| crystal | case | theory | remark | reaction energy from the separated reactants to the adsorbed products [eV] | reaction energy from the separated reactants to the separated products [eV] |
|---|---|---|---|---|---|
| amorphous HfO2 with 6.7 OH per nm² | reaction [C6H4FN]H* + Hf(NMe2)4 → [C6H4FN]Hf(NMe2)3* + HNMe2 (Hf(NMe2)4 = tetrakis(dimethylamido)hafnium) at a full inhibitor layer of FC6H4NH2 (bound by FC6H4NH2 + OH* → C6H5NF* + H2O; 3.3 per nm²), less one molecule per cell,, 1.19 nm² cell | ωB97M-V//r2SCAN+rVV10 | not checked against measurements; one patch of a glass that a learned potential made; other bonds change too | -1.46 | -1.01 |